Computed values

- Si (Fd-3m) with In on 3.12% of the Si sites (1.5×10²¹ cm⁻³), periodic array of neutral dopants, at the undoped r2SCAN lattice: r2SCAN (remark: not checked against measurements) change in Fermi level penetration into the valence band caused by the spin–orbit interaction (undoped host, rigid-band model, matched hole concentration) 0.015 eV
- Nb<sub>4</sub>N<sub>3</sub> (I4/mmm, no. 139), vacancy-mediated ruthenium diffusion, substitutional on the Nb site, paired with V_Nb: HSE06 on r2SCAN geometries (remark: not checked against measurements; a hybrid on so coarse a k-mesh is unreliable in a metal; activation energies built on it missed their lab check) migration energy in the (001) plane 3.54 eV
- a shorted capacitor of polar (Pca21) HfO2 (001) between Nb(110) electrodes, 8 cation planes thick, bcc Nb strained to fit the film, abrupt single-domain model, polarization counted from cubic fluorite: LDA on r2SCAN+rVV10 geometries (remark: not checked against measurements) E<sub>z</sub> in the film (+z along the out-of-plane polarization) 1.4 MV/cm
- the aqueous cleavage of the V-O bond of VO(OH)2-OVO(OH)2 (a cluster model of V2O5) by water, 3 further explicit waters, in pure water, hydrolysis: r2SCAN-D4/SMD//B3LYP-D4 (remark: this method missed its lab check; includes the metal's uptake of water; the metal may hold too few waters; forms with a further bridge, which can be much lower, were left out) G(reactant complex) − G(separated reactants) at 25 °C 8.8 kJ mol⁻¹, ΔG‡ (V–O cleavage, 25 °C, vs. separated reactants) 60.2 kJ mol⁻¹, G<sub>rel</sub> of the product complex (25 °C, reference: infinitely separated reactants) 24.7 kJ mol⁻¹
- amorphous SiO<sub>2</sub> with 4.1 OH/nm², MoCl5 adsorbed on a full inhibitor layer of 2,2,6,6-tetramethyl-3,5-heptanedione (enol) (bound by Hthd + OH* → C11H19O2* + H2O; 1.4 per nm²), lateral cell area: 1.45 nm²: transition-state theory on HSE06-D3(BJ)//r2SCAN+rVV10 (remark: not checked against measurements; one patch of a glass that a learned potential made; the reference layer relaxed to a lower form; the slab has a lower form; with estimated vibrations) Arrhenius activation energy E<sub>a</sub>,des for desorption of the intact molecule, T = 400 °C 0.66 eV, log10 of the molecular desorption rate constant in s⁻¹ at 250 °C 10.1, log10 of the molecular desorption rate constant in s⁻¹ at 400 °C 11.6, log10 of the molecular desorption rate constant in s⁻¹ at 550 °C 12.5
- gas-phase reaction MoO2(acac)2 → MoO2(acac) + acac, acac: acetylacetonate: optB88-vdW//PBE0-D3(BJ) (remark: not checked against measurements) heat of reaction, ΔH, at 298 K 331.1 kJ mol⁻¹
- amorphous In-Ga oxide (In:Ga = 1:1), In atom (bonded to 6 O at 2.10 to 2.31 Å), defect-free, quenched sample 2: LAK on r2SCAN geometries (remark: such values missed their lab check, which had only other elements; a learned potential made the glass) quadrupole coupling constant C_Q of ¹¹⁵In 206 MHz
- gas-phase reaction VO(OH)3 → VO(OH)2 + OH: PBE0-D3(BJ) initial-state V-O bond length for the ligand that is lost 1.764 Å, Σ(Wiberg-Mayer bond orders) to the leaving ligand 0.95, relaxed bond force constant k<sub>relaxed</sub> for the bond that dissociates 410 N/m, Bader charge of the leaving ligand in the reactant -0.51 e, ΔE<sub>elec</sub> for dissociation into unrelaxed fragments 422 kJ mol⁻¹